compound	space group	measured	theory	result
LaPrFeN$_{2}$	No. 62	-	r2SCAN	crystal density 6.97 g/cc; energy above the convex hull of competing phases 33 meV atom⁻¹; Fermi-level density of states 0.24 per eV per atom
Na2SbBr5	P-1	-	r²SCAN+rVV10	crystal density 3.82 g/cc; energy above the convex hull of competing phases 31 meV atom⁻¹; cohesive energy 2.75 eV per atom
orthorhombic PtSi	-	density 12.4 g/cm³ (orthorhombic, 298 K)	r2SCAN	crystal density 12.29 g/cc; energy above the convex hull of competing phases -33 meV atom⁻¹; cohesive energy 5.85 eV per atom; Fermi-level density of states 0.22 per eV per atom
AgSb$_{2}$As	No. 99	-	r2SCAN	crystal density 7.28 g/cc; energy above the convex hull of competing phases 129 meV atom⁻¹; cohesive energy 2.58 eV per atom; Fermi-level density of states 0.35 per eV per atom
K4PbGe3	I-4	-	r2SCAN	crystal density 3.60 g/cc; energy above the convex hull of competing phases 18 meV atom⁻¹; cohesive energy 2.52 eV per atom
Mo$_{2}$Os$_{2}$N	No. 187	-	vdW-DF-cx	crystal density 15.40 g/cc; energy above the convex hull of competing phases -19 meV atom⁻¹; Fermi-level density of states 0.54 per eV per atom
BaPbNbVO$_{6}$	No. 216	-	r2SCAN	crystal density 7.49 g/cc; energy above the convex hull of competing phases 50 meV atom⁻¹; cohesive energy 5.95 eV per atom; Fermi-level density of states 0.20 per eV per atom
Cu$_{2}$Se	No. 90	Cu2Se (berzelianite, Fm-3m): density 6.835 g/cm³ (X-ray); Cu2Se (phase not stated): cohesive energy 3.34 eV per atom (heats of formation)	r²SCAN+rVV10	crystal density 6.38 g/cc; energy above the convex hull of competing phases 59 meV atom⁻¹; cohesive energy 3.75 eV per atom; Fermi-level density of states 0.02 per eV per atom
CsCo$_{2}$As$_{2}$	No. 164	-	r2SCAN	crystal density 5.89 g/cc; energy above the convex hull of competing phases 179 meV atom⁻¹; cohesive energy 3.37 eV per atom; Fermi-level density of states 0.35 per eV per atom
CoSbTe	No. 29	CoSbTe (marcasite type, Pnnm): density 8.11 g/cm³ (298 K, X-ray density)	r2SCAN	crystal density 8.39 g/cc; energy above the convex hull of competing phases 39 meV atom⁻¹; cohesive energy 3.32 eV per atom
LiTe$_{2}$	No. 139	-	vdW-DF3-opt2	crystal density 5.54 g/cc; energy above the convex hull of competing phases 124 meV atom⁻¹; Fermi-level density of states 0.40 per eV per atom
Bi$_{2}$CuFeO$_{6}$	No. 146	-	r²SCAN+U	crystal density 8.69 g/cc; energy above the convex hull of competing phases 64 meV atom⁻¹
MgNi9Ge2AsO16	R-3m	-	r²SCAN+U	crystal density 5.90 g/cc; energy above the convex hull of competing phases 59 meV atom⁻¹; Fermi-level density of states 0.31 per eV per atom
La$_{15}$Al$_{15}$HfSnO$_{48}$	No. 146	-	r2SCAN	crystal density 6.64 g/cc; energy above the convex hull of competing phases 33 meV atom⁻¹; cohesive energy 6.77 eV per atom
Cd(NH3)2Cl2	Cmm2	-	r²SCAN+rVV10	crystal density 2.77 g/cc; energy above the convex hull of competing phases -59 meV atom⁻¹; cohesive energy 3.24 eV per atom
LaTe	No. 194	LaTe (cubic, Fm-3m): density 6.68 g/cm³ (theoretical density)	r²SCAN+rVV10	crystal density 6.40 g/cc; energy above the convex hull of competing phases 84 meV atom⁻¹; cohesive energy 5.10 eV per atom; Fermi-level density of states 0.63 per eV per atom